We ran r2SCAN+rVV10 on Sn3CaSe4 in Pm, monoclinic and found that its average QTAIM atomic volume of Ca is 14.4 Å3, its average QTAIM atomic volume of Sn is 23.9 Å3 and its average QTAIM atomic volume of Se is 32.2 Å3.
We ran r2SCAN on Zn16Zr in Cmcm, orthorhombic and found that its average QTAIM atomic volume of Zr is 14.5 Å3 and its average QTAIM atomic volume of Zn is 14.9 Å3.